K3TlBr4 in Pm-3m, cubic by DFT-PBEsol -> energy of formation -1.61 eV/atom
Al3Tl2P3S3 in Pm by DFT-r2SCAN -> energy of formation -0.56 eV/atom
PrNiO3 in R-3c by DFT-r2SCAN (remark: doubtful) -> energy of formation -2.48 eV/atom
Na2N2C2SO in Pm by rVV10 -> energy of formation -0.72 eV/atom
Ga3BP4 in P-4m2, tetragonal by DFT-r2SCAN -> energy of formation -0.34 eV/atom
Hf6Sc2In in Immm by r2SCAN+SOC (remark: doubtful: it includes the strain energy of another functional's geometry) -> energy of formation -0.05 eV/atom
Sr2CuZn in R3m, rhombohedral by r2SCAN+SOC -> energy of formation -0.15 eV/atom
ZrPtSn in P-62m, hexagonal by DFT-PBEsol -> energy of formation -0.86 eV/atom
BaAg2HfS4 in I222, orthorhombic by AM05 -> energy of formation -1.08 eV/atom
Bi3PS2 in Immm, orthorhombic by DFT-HSE06 -> energy of formation 0.01 eV/atom
MgSnTe2 in R-3m, rhombohedral by WC (remark: doubtful: it includes the strain energy of another functional's geometry) -> energy of formation -0.54 eV/atom
Sc2InAlGaN5 in Cm by DFT-r2SCAN -> energy of formation -1.09 eV/atom